First-principles data

cyclo[C(CHCH)CCCHCH]* + O* → cyclo[C(CHC)CCCHCH]* + OH* on Ru(10-15) by rev-vdW-DF2 => carbon-hydrogen distance in the activated complex (bond being broken) 1.32 Å, H–O distance in the transition state, forming bond 1.36 Å, ν_imag of the transition state (magnitude, slab frozen) 1453 cm^-1, q_Bader(ads) at the TS -1.92 e, zero-point vibrational energy correction to the forward reaction barrier -0.15 eV